ordered Hf0.5Zr0.5O2 (#7), yttrium on the hafnium site, polar orthorhombic phase, Hf and Zr in alternate (001) planes, charge 0, spin 1/2, about C1 symmetry, nucleus: Y with 7 O at 2.15 to 2.43 Å, part of the defect, 4.66 Å from the atom with the most spin by PBEsol on HSE06 geometries (remark: a lower, rearranged state exists; the defect's images may have set the spin's place; the isotropic part lacks core polarization) => isotropic ⁸⁹Y hyperfine coupling a -1.49 MHz, axial ⁸⁹Y hyperfine coupling b (A∥ = a + 2b) -1.54 MHz
clean Ir(111), Al atom (bonded to H and 2 C) of intact adsorbed AlHMe2, θ = 0.98 nm⁻² by r²SCAN ΔSCF on r²SCAN+rVV10 geometries (remark: its lab check passed, but had no case like this; its calibration, in a metal, may not carry over; at best metastable, as a reacted form is lower; a charge-transfer final state, so the main line may lie higher) => core-level Al 2p3/2 binding energy (from the Fermi level, calibrated to one measured line) 73.28 eV
α-cristobalite SiO2(101) with 4.9 single silanols per nm², band of the antisymmetric C-H stretch of CH3 bonded to O (4 modes per cell) at the reacting site after the step O-Hf(OMe)3* → O-HfH(OMe)2* + H2C=O (earlier: Hf(OMe)4 monomer binds at O-H and loses OMe as MeOH), 1.6 nm² cell by r²SCAN+rVV10 (remark: such values missed their lab check in r2SCAN+rVV10; the product may have lower forms) => harmonic wavenumber (intensity-weighted mean) 3076 cm-1, anharmonic wavenumber (Morse estimate) 2945 cm-1, harmonic wavenumber with D in place of H 2282 cm-1
baddeleyite (zirconium dioxide), technetium on the zirconium site, net magnetization 1 μB (q = +2), 2 μB (q = +1) by r2SCAN => mass-weighted displacement ΔQ between the charge states (+2/+1) 1.81 amu^½ Å, largest displacement of an atom between the charge states (+2/+1) 0.10 Å
O adatom on acetylacetonate-covered Ru(10-15) (1.8 ligands nm⁻²), 1.69 nm² cell, acac: acetylacetonate by rev-vdW-DF2 (remark: this method missed its lab check on clean surfaces; the clean surface's cell may differ in width) => change in adsorption energy from the clean surface (positive if weaker) -0.26 eV
OH-bearing amorphous InGaZnO4 in reconstructed form, with HCl added at 3.4 per nm², recoil ejection of Cl from the surface, primary knock-on atom Cl in the topmost position, 1 Cl–Zn bond to the slab, directed along the normal toward vacuum, 1.16 nm² cell, 0 K by r²SCAN molecular dynamics (remark: not checked against measurements; the fragment may still share charge with the slab where its flight was stopped; a learned potential made the glass) => threshold recoil energy 5.56 eV, ratio of the threshold recoil energy to the frozen-atom removal energy 1.22
a regular O atom (as a self-trapping site) near the interface of amorphous Al2O3 on amorphous InGaZn4O7, 5.6 Å into the amorphous InGaZn4O7 from interface 1, at a site bonded to 1 In + 2 Zn, Fermi level at the VBM of amorphous InGaZn4O7 by HISS (remark: one site in one model; not checked against measurements) => formation energy from the neutral site as built (charge +1) -0.32 eV, formation energy from the neutral site as built (charge 0) 0.00 eV
product complex of the gas-phase abstraction Ir(MeCp)(chd) + F → Ir(cyclo[C(CH2)CHCHCHCH])(chd) + HF, doublet; chd: 1,3-cyclohexadiene by PBE0-D3(BJ)//ωB97X-D3(BJ) (remark: not checked against measurements) => enthalpy at 298 K relative to the separated reactants -207.5 kJ/mol
clean TiN(100) slab, C atom (bonded to H and 2 C, and to Ti of the surface; one of 2 alike) of intact adsorbed benzaldehyde, θ = 0.86 nm⁻² by r²SCAN ΔSCF on r²SCAN+rVV10 geometries (remark: not checked against measurements) => core-level C 1s binding-energy shift (relative to C bonded to H and 2 C in gaseous benzaldehyde, a mean over 2 such atoms, after adding the adsorbate-free surface's work function) -3.84 eV, initial-state part of the C 1s shift (relative to C bonded to H and 2 C in gaseous benzaldehyde, a mean over 2 such atoms, after adding the adsorbate-free surface's work function) -1.25 eV, final-state (screening) part of the C 1s shift (relative to C bonded to H and 2 C in gaseous benzaldehyde, a mean over 2 such atoms, after adding the adsorbate-free surface's work function) -2.59 eV
reaction 5 MoOCl4(g) + 4 Si2Cl6(g) + 17 H2(g) → Mo5Si3(s) + 5 SiCl4(g) + 24 HCl(g) + 5 H2O(g) by rev-vdW-DF2 (remark: this method missed its lab check, putting depositions too far uphill) => electronic reaction energy 3.53 eV, reaction free energy with each gas at 1 bar (200 °C) -1.54 eV, reaction free energy with each gas at 1 bar (300 °C) -2.75 eV, reaction free energy with each gas at 1 bar (400 °C) -3.93 eV
single Ag adatom on hydroxylated monoclinic HfO2(-111), with 2.3 terminal OH and 2.3 bridging OH per nm², no reaction with the surface by HSE06+D3(BJ)//r²SCAN+rVV10 (remark: the same calculation in r2SCAN+rVV10 missed its lab check) => binding energy against the free atom (positive if bound) 0.73 eV
bare (110) facet of InP, etch step CH2F2(g) → CH2F (on 1 P) + F (on 1 In) (CH2F2 breaking its C-F bond), periodic surface cell, 1.47 nm² in area by HSE06-D3(BJ)//r²SCAN+rVV10 (remark: not checked against measurements) => activation barrier (from the adsorbed state) 1.07 eV, transition-state energy (relative to the separated reactants) 0.71 eV, reverse barrier 1.73 eV, overall barrier (largest rise from any state to a later one) 1.07 eV
HfO2/SiO2 gate stack on Si0.75Ge0.25(001) biaxially strained to Si, O atom (bonded to 2 Si at 1.65 to 1.67 Å with an angle of 138°; 2.4 Å from the defect's centre; 0.1 Å into the Si0.75Ge0.25 from the Si0.75Ge0.25/SiO2 interface at the channel's upper face) at a Si dangling bond (backed by one Ge, one O and one Si) with added Br (charge 0; 0.2 Å into the Si0.75Ge0.25 from the Si0.75Ge0.25/SiO2 interface at the channel's upper face) in a stack by HSE06 (remark: one small model of the interface; the alloy is an ordered stand-in) => intrinsic-atomic-orbital (IAO) charge of O (ground state) -0.88 e
nitrogen substituting for oxygen in amorphous indium gallium zinc oxide (In:Ga:Zn = 2:3:1), averaged over 6 sites where the replaced O was coordinated by 1 In and 2 Ga by HSE06 (remark: a learned potential made the glass; not checked against measurements, and a related check on crystals missed; a single hole may be bound too weakly) => effective correlation energy U -0.05 eV
alpha-quartz germania, silicon–silicon defect pair (Si_Ge–Si_Ge), charge 0, C1 symmetry, local vibrational mode: the 3rd highest of 16 by r2SCAN (remark: may lie within the host's longitudinal optical band) => share of the mode's kinetic energy (on an O 1.63 Å from the defect's Si, the highest in share of 3 such) 0.22, share of the mode's kinetic energy (on an O 1.62 Å from the defect's Si, the higher in share of 2 such) 0.15, share of the mode's kinetic energy (on the other of the defect's two Si) 0.13, share of the mode's kinetic energy (on an O 1.63 Å from the defect's Si, the 2nd highest in share of 3 such) 0.12, share of the mode's kinetic energy (on one of the defect's two Si) 0.09, share of the mode's kinetic energy (on an O 1.62 Å from the defect's Si, the lower in share of 2 such) 0.06
ordered Ga0.875Al0.125As (#216), molybdenum at an interstitial site, alloy with ordered site occupancies by HSE06 => distance from the Mo atom to its nearest neighbour, Ga (charge +2) 2.57 Å, distance from the Mo atom to its nearest neighbour, Ga (charge +1) 2.54 Å, distance from the Mo atom to its nearest neighbour, Ga (charge 0) 2.53 Å